DFT results

Nb2Cu3Al(10-10) (P63/mmc, no. 194), d_slab = 12.8 Å | HSE06 | calculated bandgap energy 0.00 eV
Mg5AgSn4 (P4/mmm), (110) surface, 7.0 Å film | PET-OMAD-S (machine-learned potential) | γ_surf 0.61 J/m^2
InLaSe3 (P21/m, no. 11) | SCAN (remark: doubtful: it includes the strain energy of another functional's geometry) | formation energy from the elements -1.40 eV atom⁻¹
MnGaGe (P4/nmm, no. 129), substitutional vanadium on the manganese site, 1 out of 8 | r²SCAN | electronic density of states near the Fermi level (within about 0.4 eV) 0.349 states/eV per atom | DOS spin polarization near EF 8.63 % | total spin magnetic moment of the cell 17.44 μ_B | maximum atom-resolved spin moment 2.677 μ_B
HNiOF (R3m, no. 160), substitutional bismuth on the nickel site (Bi_Ni), 1 out of 7 | mBJ | calculated maximum gap around the Fermi energy 4.199 eV | calculated highest occupied to lowest unoccupied eigenvalue gap 1.166 eV
NaO2Cl(100) (C2/c, no. 15), d_slab = 5.8 Å | r²SCAN+rVV10 | calculated bandgap energy 3.51 eV
La4YSe5(001) (I4/m, no. 87), d_slab = 6.0 Å | r²SCAN | nearest-neighbor distance averaged over all atoms 2.969 Å | film thickness (nucleus to nucleus) 3.497 Å | shortest interatomic distance d_min 2.860 Å
Y4CuSeS2 (P2/m, no. 10), substitutional chlorine on the selenium site (Cl_Se), 1 out of 4 | r²SCAN | unit-cell edge length a 6.960 Å | b-axis length 3.889 Å | cell parameter along the c axis 6.951 Å | mean dopant-site bond length (CN = 6) 2.897 Å | volumetric strain based on volume per atom -0.499 %
Cs2NiCl5(100) (I4mm, no. 107), d_slab = 18.0 Å | HSE06 | electron affinity χ 5.65 eV
NiCu2Si (I-4m2), (100) surface, 3.6 Å film | r²SCAN | γ_surf 1.56 J/m^2
TaMo2N3(10-10) (P-31m, no. 162), d_slab = 4.3 Å | PET-MAD-S 1.6 (machine-learned potential) | γ_surf 2.87 J/m^2
Mn2PAs (Pmn21, no. 31) | MACE-MPA-0 (machine-learned potential) | lowest optical phonon frequency at Γ (imaginary shown as negative) 132.2 1/cm
K2BaCd2Te4(010) (C2/m, no. 12), d_slab = 4.6 Å | HISS | calculated bandgap energy 2.84 eV
α-ZrNCl, freestanding sheet, 3-layer-thick film | rVV10 | hole conductivity effective mass (directional harmonic mean) 0.483 mₑ
RbC(010) (Pnma, no. 62), d_slab = 9.4 Å | HSE06 | calculated bandgap energy 3.06 eV
NaCuC2 (P4/mmm), (110) surface, 15.8 Å film | PBEsol+D3(BJ) | electron affinity χ 4.01 eV
Hf4NbC5 (R-3m), B substituting for C (site 3 of 3), 1 in 20 | r²SCAN | unit-cell edge length a 3.262 Å | cell parameter along the c axis 39.96 Å | mean dopant-site bond length (CN = 6) 2.319 Å | volumetric strain based on volume per atom 0.462 %
V3CrMoAl (I4/mmm, no. 139) | SevenNet-l3i5 (machine-learned potential) | Hill shear modulus 53.11 GPa | VRH-averaged elastic modulus E 146.9 GPa | max. Γ phonon freq. (computed cell) 340.1 1/cm | mixing enthalpy with respect to P4/mmm V3Cr2Al and P4/mmm V3Mo2Al 15.94 meV per atom | Poisson's ratio νH in the Hill approximation 0.383 | polycrystalline longitudinal sound velocity 6.544 km s⁻¹
Mn4AuC2As (P-6m2, no. 187), neutral vacancy on the carbon sublattice (V_C), simulation box of 32 atoms | PBEsol+DMFT | long-time d-shell moment in the paramagnet (maximum over sites) 3.218 μ_B | highest instantaneous on-site magnetic moment of the d electrons 3.449 μ_B
ScCu2Si (Cmcm), Sn substituting for Si, 1 in 8 | PBEsol | electronic density of states near the Fermi level (within about 0.4 eV) 0.437 states/eV per atom
V2Pd3(110) (I4/mmm, no. 139), d_slab = 5.7 Å | HISS (remark: doubtful: it includes the strain energy of another functional's geometry) | γ_surf 1.94 J/m^2
Ru3Pt2Ni(010) (Cm, no. 8), d_slab = 8.1 Å | r²SCAN | net spin moment 0.45 Bohr magnetons per atom
Ti5NbCo6(001) (Immm, no. 71), d_slab = 11.7 Å | r²SCAN | work function 4.24 eV
W5Mo7 (C2/m, no. 12), substitutional manganese on the tungsten site (Mn_W) (next to 6 Mo and 2 W), 1 out of 15 | r²SCAN+rVV10 | energy of substitution 0.44 eV
Ni8Cu(110) (I4/mmm, no. 139), d_slab = 5.2 Å | PET-OMat-S (machine-learned potential) | γ_surf 2.48 J/m^2
Ta3NbMn2(101) (P4/mmm, no. 123), d_slab = 11.7 Å | LDA | electronic density of states near the Fermi level (within about 0.2 eV) 0.982 states/eV per atom
rutile VO2(101) (P42/mnm, no. 136), d_slab = 7.2 Å | WC | work function 4.81 eV [experiment: VO2 (P21/c): work function 4.81 eV]
Hf2AlC MAX phase(11-20) (P63/mmc, no. 194), d_slab = 6.5 Å | r²SCAN | nearest-neighbor distance averaged over all atoms 2.285 Å | film thickness (nucleus to nucleus) 4.809 Å | shortest interatomic distance d_min 2.118 Å
NaGaBr4 (Pnma, no. 62), neutral vacancy on the sodium sublattice (V_Na), simulation box of 24 atoms | DD-RSH-CAM | total spin magnetic moment of the cell 1 μ_B
Si2N2O (Cmc21) | HSE06 | threshold energy for strong absorption (10 per micrometer) 8.209 eV | R at 589 nm 7.187 % | 589 nm refractive index 1.733 | optical extinction coefficient at a wavelength of 589 nm 0.000 | 193 nm refractive index 1.941 | optical extinction coefficient at a wavelength of 193 nm 0.000 [experiment: refractive index 1.855 (sinoite, at 589 nm, greatest principal value)]
Hf2NbAl (Cmcm), (010) surface, 4.9 Å film | HSEsol (remark: doubtful: it includes the strain energy of another functional's geometry) | γ_surf 2.26 J/m^2
ferroelectric LiTaO3 (R3c, no. 161), substitutional selenium on the lithium site (Se_Li), 1 out of 8 | r²SCAN | total spin magnetic moment of the cell 1 μ_B | maximum atom-resolved spin moment 0.407 μ_B